When AlMe2Cl adsorbed on β-Si3N4(0001) with 6.0 NH2 and 6.0 NH per nm² (coverage 0.67 per nm², intact) is calculated with rev-vdW-DF2//r²SCAN+rVV10 (remark: not checked against measurements; counts from the monomer, though the vapour can be largely dimers), the adsorption energy, defined as E(adsorbate/surface) − E(surface) − E(free adsorbate) is -1.60 eV.

We ran RPBE-D3//r²SCAN+rVV10 on AlMeCl2 adsorbed on α-cristobalite SiO2(101) with 2.4 OSiMe3 and 2.4 OH per nm² (coverage 0.61 × 10¹⁴ cm⁻², molecular state) (remark: not checked against measurements; distant slab atoms move, so it may depend on the cell's size; one of several forms of this termination; counts from the monomer, though the vapour can be largely dimers) and found that its adsorption energy, defined as E(adsorbate/surface) − E(surface) − E(free adsorbate) is -1.04 eV.

We ran RPBE-D3//r²SCAN+rVV10 on XeF$_{2}$/Si(111):H, with each top-layer Si bonded to a single H (coverage 0.87 × 10¹⁴ cm⁻², molecular state) (remark: not checked against measurements; at best metastable, as a reacted form is lower in r2SCAN+rVV10) and found that its adsorption energy, defined as E(adsorbate/surface) − E(surface) − E(free adsorbate) is -0.18 eV.

We ran r²SCAN+rVV10 on HBr on the Ru(0001) surface covered by one monolayer of H occupying fcc threefold hollows (coverage 0.99 × 10¹⁴ cm⁻², molecular state) (remark: not checked against measurements) and found that its adsorption energy, defined as E(adsorbate/surface) − E(surface) − E(free adsorbate) is -0.21 eV.

We ran RPBE-D3//r²SCAN+rVV10 on HNEt2 adsorbed on fluorinated α-Al2O3(0001), with 15.3 bridging F per nm² (coverage 0.73 × 10¹⁴ cm⁻², molecular state) (remark: not checked against measurements) and found that its adsorption energy, defined as E(adsorbate/surface) − E(surface) − E(free adsorbate) is -0.39 eV.

When MoH2Cp2 adsorbed on Mo(110) precovered with 1.7 (Cp) per nm² (slab cell with a surface area of 1.75 nm²) is calculated with optB88-vdW//rev-vdW-DF2 (remark: the same calculation in rev-vdW-DF2 missed its lab check on clean surfaces), the energy of adsorption (negative = exothermic) is -4.00 eV.

We ran ωB97M-V//r²SCAN+rVV10 on clean anatase TiO$_{2}$(101) with adsorbed SiCl$_{4}$ (coverage 0.86 × 10¹⁴ cm⁻², molecular state) (remark: not checked against measurements; at best metastable, as a reacted form is lower in r2SCAN+rVV10) and found that its adsorption energy, defined as E(adsorbate/surface) − E(surface) − E(free adsorbate) is -0.71 eV.

When adsorption structure of AlCl3 on bare, non-hydroxylated m-HfO2(001) (undissociated, 0.95 molecules/nm²) is calculated with RPA+rSE@PBEsol//r²SCAN+rVV10 (remark: not checked against measurements; counts from the monomer, though the vapour can be largely dimers; the surface is metastable, as it has a lower form; at best metastable, as a reacted form is lower in r2SCAN+rVV10), the adsorption energy, defined as E(adsorbate/surface) − E(surface) − E(free adsorbate) is -3.60 eV.